At the r²SCAN+rVV10 level, the etch step (*O)2SnF2 + HF(g) → (*O)SnF3···*OH (HF adding across the Sn-O back bond; once the site has reacted with 1 HF; Sn in place of the reacting Si atom; the site also has a dative bond to *OH) on α-cristobalite SiO2(101) with 4.9 single silanols per nm² (1.63 nm² cell) shows a length of the new Sn-F bond in the product of 1.94 Å and a length of the new O-H bond in the product of 0.97 Å.